Within PBEsol, In<sub>2</sub>GaAl<sub>3</sub>N<sub>6</sub> in Cm (+1.2% uniaxial deformation along [100]) is found to have a calculated smallest direct gap of 1.449 eV.
rock-salt SnSe in Fm-3m was studied in SevenNet-0 (machine-learned potential) (remark: doubtful: it includes the strain energy of another functional's geometry), where its energy relative to the Pnma structure equals 6.01 meV/atom.
Within HSE06+D3(BJ)-ATM, ordered Mg<sub>0.75</sub>Zn<sub>0.25</sub>O in Cmmm ((001) biaxial strain, ε = -1.2%) is found to have a calculated band gap of 5.38 eV.
Within HSE06@PBE, SnSi<sub>2</sub>C<sub>3</sub> in Cm is found to have a calculated band gap of 1.76 eV.
B1 lithium fluoride was studied in optB88-vdW, where its calculated smallest direct gap equals 9.165 eV. In the lab, LiF (Fm-3m) shows a band gap of 13.6 eV (NaCl structure).
Within revTPSS, Pd<sub>5</sub>NiGe<sub>3</sub> in Amm2 is found to have a calculated band gap of 0.00 eV.
EuWC2 in Pnma was studied in PBE+U, where its lattice constant a equals 5.820 Å, its lattice constant b equals 3.852 Å and its lattice constant c equals 10.51 Å.
Fe<sub>2</sub>Co<sub>3</sub>Ni in P3m1 (biaxially strained by +3% in the (11-20) plane, cell otherwise fixed) was studied in LDA, where its magnetic moment equals 1.81 μB/atom.